When an added Be atom in a-ZrB2 (relaxed from the largest voids, mean over sites) is calculated with DFT-r2SCAN (remark: a learned potential made the glass), the magnetic moment of Be (at the easiest hop's saddle) is 0 μB and the distance from Be to its nearest atom (at the easiest hop's saddle) is 1.83 Å.